Computed values

ReMoVSe₅Te [Cm] by rev-vdW-DF2 → electron effective mass 1.14 m_e
ZnCd₃Ga₂N₂O₄ [P1] by PBEsol → electron effective mass 0.08 m_e
Y₂GeCl₂ [R3̄m] by r2SCAN+D3(BJ) → electron effective mass 0.33 m_e
barium tin oxide BaSn₂O₃ [Cmcm] by r2SCAN → electron effective mass 0.24 m_e